InGeTe2 (space group Fd-3m)
functional: PET-MAD-S 1.6 (machine-learned potential)
E_f: -0.20 eV atom⁻¹

LaNi2Ga (space group P63/mmc)
functional: TM
remark: doubtful: it includes the strain energy of another functional's geometry
E_f: -0.49 eV atom⁻¹

TiAl3-type Pd3In, under +1.2% shear between [100] and [001]
functional: r2SCAN
D(E) averaged from about 0.2 eV below to about 0.2 eV above E_F: 0.383 states/eV per atom
average band velocity magnitude at E_F: 6.829 10⁵ m/s
strain energy per atom: 0.592 meV per atom
tangential stress: 0.963 GPa

IrCu4Ag (space group P3m1), +3% [11-20] uniaxial strain, lateral dimensions fixed
functional: r2SCAN
remark: doubtful: the average over energy may be far from the value at the Fermi level itself, and can even change the other way
D(E) averaged from about 0.2 eV below to about 0.2 eV above E_F: 0.531 states/eV per atom

VMn3Se6 (space group R-3)
functional: r2SCAN
magnetic moment: 1.40 μB/atom

LuScNi2Ga4 (space group Amm2)
functional: HSE06
remark: doubtful: it includes the strain energy of another functional's geometry
E_f: -0.70 eV atom⁻¹

Cd3Mg3S2Se4 (space group P3m1), -3% [11-20] uniaxial strain, lateral dimensions fixed
functional: r2SCAN
calculated lowest direct band-gap energy E_dir: 1.729 eV

In2O3 (space group C2/m), under biaxial strain of -1.5% in the (001) plane
functional: r2SCAN
remark: doubtful
direction-averaged hole mass m_h (harmonic mean): 1.167 m_e

Fe2P2N3Br3 (space group P1)
functional: LDA
calculated E_gap: 0.00 eV

Li2AlH5 (space group P4/mmm)
functional: HSE06+BSE
electron–hole binding energy of the lowest direct excitonic state: 0.660 eV

BaCoCu2 (space group R-3m)
functional: HISS
remark: doubtful: the cell isn't fully relaxed
magnetic moment: 0.48 μB/atom

MgV4Co5 (space group P4/mmm)
functional: r2SCAN
unit-cell edge length a: 2.896 angstrom
c lattice constant: 14.76 angstrom
ρ_calc: 7.013 g cm⁻³
average nearest-neighbor distance: 2.477 angstrom

SnWO5 (space group C2), +3% axial strain in the [010] direction
functional: evGW@r2SCAN
remark: doubtful: the k-points may have missed a band edge, or a crossing of bands
calculated E_gap: 4.71 eV

V3Se (space group I-42m), +1.5% axial strain in the [001] direction
functional: HSE06
calculated E_gap: 0.00 eV

ZnTi2O4 (space group Fd-3m), under biaxial strain of +2% in the (111) plane
functional: PBEsol
cell volume per atom: 10.8 Å³/atom

SnGeTe3 (space group P-31m), under biaxial strain of -1% in the (0001) plane
functional: r2SCAN+rVV10
cell volume per atom: 31.5 Å³/atom

AlB4N5 (space group I-4m2)
functional: PET-MAD-S 1.6+D3(BJ) (machine-learned potential)
bulk modulus K: 320 GPa

Ag2Te2S (space group C2/m), +1.5% axial strain in the [010] direction
functional: PET-OMat-S (machine-learned potential)
strain energy per atom: 0.598 meV per atom
uniaxial stress (tension positive): 0.458 GPa

CsCl-type PdIn, under biaxial strain of -3% in the (111) plane
functional: PBEsol
D(E) averaged from about 0.2 eV below to about 0.2 eV above E_F: 0.335 states/eV per atom
average band velocity magnitude at E_F: 10.48 10⁵ m/s
strain energy per atom: 22.47 meV per atom
average of the two in-plane principal stresses (tension taken as positive): -6.758 GPa

KHF2 (space group P63/mmc), on the lattice of TlHF2
functional: HSE06
elastic stiffness constant C33: 29.54 GPa
elastic stiffness constant C44: 4.50 GPa
Poisson's ratio (Hill): 0.211
isotropic aggregate V_P: 3.254 km s⁻¹
isotropic aggregate V_S: 1.969 km s⁻¹
θ_D^el: 237.3 K

W2Mo8AlNi (space group P-1)
functional: HSE06
cell volume per atom: 15.1 Å³/atom

Fe9CoPt2 (space group C2/m)
functional: SevenNet-l3i5 (machine-learned potential)
lowest zone-centre optic mode frequency (negative when imaginary): 23.59 cm^-1

CuAl2-type FeSn2, under biaxial strain of -1.6% in the (001) plane
functional: PBEsol
unit-cell edge length a: 6.331 angstrom
c lattice constant: 5.300 angstrom
ρ_calc: 9.170 g cm⁻³
average nearest-neighbor distance: 2.693 angstrom
minimum first-shell coordination distance d_min of Sn: 2.715 angstrom
d_max from Sn to its first coordination shell: 3.360 angstrom
experiment: unstrained FeSn2 (Fe2B type, I4/mcm): a = 6.513, c = 5.295 Å

Ir5Ni (space group Amm2)
functional: r2SCAN
d_max from Ir to its first coordination shell: 2.775 angstrom